Computed values

Crystal  Theory  Minimum atom–atom distance between film and substrate [Å]  Interface dipole barrier [eV]
CuAl(112̄) deposited on Ca₂SnO₄(010)  r²SCAN+rVV10  1.75  -0.393
RuAl(100) deposited on OsP₂(101)  r²SCAN+rVV10  2.22  -0.168
Au(110) deposited on MgGeAs₂(110)  r²SCAN+rVV10  2.47  0.551
Be(0001) deposited on SiC₂N₄(111)  r²SCAN+rVV10  1.76  1.13
NiSi(111) deposited on SnSe(100) (Pnma)  r²SCAN+rVV10  2.37  0.517
Na(110) deposited on CaB₂O₄(001)  r²SCAN+rVV10  2.44  1.14
YGa₂(112̄0) deposited on Bi₂O₃(101̄)  r²SCAN+rVV10  1.93  0.523
α-W(100) deposited on Ba₄As₂O(001)  r²SCAN+rVV10  2.60  1.98